Simulation summary

GeSiO4 (C2221) | GGA-PBEsol | lattice constant a: 7.076 Å | lattice constant b: 7.080 Å | lattice constant c: 7.014 Å | density: 3.114 g/cm³ | mean distance to the nearest neighbour: 1.649 Å | mean distance from Ge to its 4 nearest neighbours: 1.742 Å
trigonal AlIn3N4 (P3m1, trigonal) | GGA-PBEsol | lattice constant a: 3.425 Å | lattice constant c: 11.19 Å
monoclinic AsPTa (C2/m, monoclinic) | GGA-PBEsol | lattice constant a: 9.058 Å | lattice constant b: 3.300 Å | lattice constant c: 7.651 Å | density: 9.485 g/cm³ | mean distance to the nearest neighbour: 2.536 Å | β of the conventional cell: 118.6 °
trigonal Mo3S4Te4W (P3m1, trigonal), phosphorus dopant on a sulfur site (site 3 of 4), substituted fraction x = 1/16 | r2SCAN+rVV10 | lattice constant a: 3.340 Å | lattice constant c: 26.66 Å | mean distance from the doped site to its 3 nearest neighbours: 2.448 Å | change in volume per atom: -0.399 %
MgF2, (100) film, about 9 Å thick | GGA-PBE | lattice constant a: 3.084 Å | lattice constant b: 4.684 Å | mean distance to the nearest neighbour: 1.969 Å | height between the outermost atoms: 9.039 Å
orthorhombic InLiN4NbTa (F222, orthorhombic) | GGA-PBEsol | lattice constant a: 6.147 Å | lattice constant b: 6.150 Å | lattice constant c: 8.927 Å | density: 8.890 g/cm³ | mean distance to the nearest neighbour: 2.174 Å | mean distance from Ta to its 6 nearest neighbours: 2.182 Å
pyrite iridium(IV) oxide, phosphorus dopant on an oxygen site, 12.5% P doping | r²SCAN | lattice constant a: 5.030 Å | change in volume per atom: 7.536 %
trigonal Mo2S5Se3W2 (P3m1, trigonal) | PBE+D3(BJ) | lattice constant a: 3.198 Å | lattice constant c: 24.68 Å
wurtzite GaN (P63mc), In substituting for Ga, 1 in 18 | GGA-PBE | lattice constant a: 3.239 Å | lattice constant c: 5.276 Å | mean distance from the doped site to its 4 nearest neighbours: 2.133 Å | change in volume per atom: 1.782 %
orthorhombic Al2AsGaP2 (Imm2, orthorhombic) | r²SCAN | lattice constant a: 3.918 Å | lattice constant b: 3.918 Å | lattice constant c: 16.60 Å | density: 3.397 g/cm³ | mean distance to the nearest neighbour: 2.389 Å | mean distance from Ga to its 4 nearest neighbours: 2.407 Å
monoclinic Mg5O6Zn (P2/m, monoclinic), fluorine dopant on an oxygen site (site 1 of 4), substituted fraction x = 1/12 | GGA-PBE | lattice constant a: 5.298 Å | lattice constant b: 3.057 Å | lattice constant c: 7.474 Å | mean distance from the doped site to its 6 nearest neighbours: 2.257 Å | change in volume per atom: 4.174 %
TiNbCo4 (F-43m) | GGA-PBEsol | lattice constant a: 6.598 Å
Ga2PAs (R3m) | GGA-PBEsol | lattice constant a: 3.923 Å | lattice constant c: 38.44 Å
trigonal HfNb2S8Sn (P3m1, trigonal) | PBE+D3(BJ) | lattice constant a: 3.488 Å | lattice constant c: 23.02 Å
hexagonal NbS4Ta (P-6m2, hexagonal), phosphorus dopant on a sulfur site (next to 3 Ta), substituted fraction x = 1/16 | PBE+D3(BJ) | lattice constant a: 3.302 Å | lattice constant c: 11.42 Å | mean distance from the doped site to its 3 nearest neighbours: 2.478 Å | change in volume per atom: -1.514 %
cubic palladium ditelluride (Pa-3, cubic) | GGA-PBE | lattice constant a: 6.686 Å | density: 8.037 g/cm³ | mean distance to the nearest neighbour: 2.764 Å | shortest distance between two atoms: 2.764 Å; vs observed: PdTe2 (CdI2 type, P-3m1): density = 8.29 g/cm³ (polycrystal)